First-principles data

## beta1-Ni3Si, (311) facet, 6.3 Å film
HSE06 results
calculated energy band gap: 0.00 eV
measured: bulk Ni3Si (Pm-3m): band gap = 0 eV (metallic, no gap)

## monoclinic Bi2 O2 Se1 in C2/c, monoclinic, (100) facet, 12.4 Å film
HISS+SOC results
calculated energy band gap: 2.23 eV

## orthorhombic Cs1 I3 Yb1 in Pnma, orthorhombic
HSEsol results
remark: 4f levels left out
calculated energy band gap: 5.02 eV

## Ca3PdCu, (010) film, about 8 Å thick (on the ordered crystal's own axes), with La for the outermost Ca
HSE06 results
calculated energy band gap: 0.00 eV